PbB2Se4 in I422, Bi substituting for Se, 1 in 16
functional: r2SCAN
calculated widest gap in the density of states around E_F: 0.964 eV
calculated gap between the highest occupied and lowest unoccupied levels: 0.321 eV